At the DFT-HSE06 level, SnZrPtSe6 (P312, trigonal) shows a theoretical band gap of 1.2 eV.

At the BEEF-vdW level, ZrV2S (Cmcm) shows a theoretical band gap of 0.0 eV.

According to DFT-HSE06, Cs2Te5 (C2/m, monoclinic) has a theoretical band gap of 1.2 eV.

According to DFT-HSE06, Pd5Re (Cmmm, orthorhombic) ((001) plane strained biaxially by +2.4%, remaining dimensions unchanged) has a theoretical band gap of 0.0 eV.

According to r2SCAN+rVV10, Pt2HfSe5Te (P3m1, trigonal) (under biaxial strain of +0.75% in the (0001) plane) has a theoretical band gap of 0.0 eV.

At the HSE06+D3(BJ) level, C4H12F4O2Se2Sn2 (P-1, triclinic) (under an applied pressure of 2 GPa) shows a theoretical band gap of 4.6 eV.

At the rVV10 level, TaSe5 (Cmcm, orthorhombic) (under biaxial strain of -0.5% in the (100) plane) shows a theoretical band gap of 0.0 eV.

According to SG4, GaAgP2Se6 (P-31c, trigonal) (under biaxial strain of +1% in the (0001) plane) has a theoretical band gap of 0.5 eV. Experimentally, unstrained GaAgP2Se6 (α, orthorhombic, Pbca) has a band gap of 2.6 eV.

According to evGW0@PBEsol, GaBaBO4 (Pnma, orthorhombic) has a theoretical band gap of 5.8 eV.

At the DFT-HSE06 level, Hf3Nb3Ru4Ir2 (P4/mmm) shows a theoretical band gap of 0.0 eV.

At the HSE06+D3(BJ) level, C10H12O8 (P-1) (at 1.5 GPa) shows a theoretical band gap of 4.6 eV.

According to LAK, ZnCd3S2Se2 (P3m1, trigonal) has a theoretical band gap of 1.4 eV.

According to DFT-HSE06, NdKSe2 (R-3m, rhombohedral) (remark: not the ground state) has a theoretical band gap of 2.6 eV.

According to DFT-r2SCAN, In3CuSb2S2 (P-4m2, tetragonal) has a theoretical band gap of 0.0 eV.

At the DFT-PBEsol level, Al2Ga2B3As7 (R3m, rhombohedral) (remark: doubtful: the gap is so narrow that the bands may be crossed or inverted) shows a theoretical band gap of 0.1 eV.

At the DFT-HSE06 level, RuTi3 (Pm-3n, cubic) shows a theoretical band gap of 0.0 eV.

According to DFT-PBEsol, HgRb2F6 (Fm-3m, cubic) (ε = +1.6% along [001], all other strain components zero) has a theoretical band gap of 0.0 eV.

According to MVS, Ti2Al2O7 (C2/c, monoclinic) has a theoretical band gap of 4.2 eV.

At the rVV10 level, C10H12N2O8S2 (P-1) shows a theoretical band gap of 3.3 eV.

According to vdW-DF-C09, SnTe2 (R-3m) (remark: doubtful: it relaxed to a cell whose proportions differ from the given one's by over 8%) has a theoretical band gap of 0.0 eV.

At the HSE06+D3 level, Pt2TiS3Se3 (P3m1, trigonal) (under biaxial strain of -1.6% in the (0001) plane) shows a theoretical band gap of 0.6 eV.

According to DFT (LDA), LiVPtZn (F-43m) (on the lattice of LiNbPtZn) has a theoretical band gap of 0.0 eV.

According to DFT-r2SCAN, MgAsP (C222, orthorhombic) ([001]–[010] shear strain: +2.25%) has a theoretical band gap of 1.4 eV.

According to DFT-r2SCAN, Pt4Cr (P-1, triclinic) has a theoretical band gap of 0.0 eV.